amorphous Si₃N₄ substrate covered with NH₂ at 4.3 per nm² and NH at 4.3 per nm², etch step (*N)3Si(OH) + H2O(g) → (*N)2Si(OH)2 + *NH (H2O breaking the Si-N back bond), fourfold-coordinated Si, initially 1.65 Å from O and 1.73/1.78/1.79 Å from its N neighbors, 1.79 Å bond dissociates, 1.16 nm² simulation cell; r²SCAN+rVV10 (remark: one patch of a glass that a learned potential made; one site of one small amorphous model; the surface is metastable, as it has a lower form); Hirshfeld charge at the saddle point on the Si atom taking part in the reaction 0.49 e; Hirshfeld charge at the saddle point on the O atom taking part in the reaction -0.24 e; Hirshfeld charge at the saddle point on the H atom taking part in the reaction 0.08 e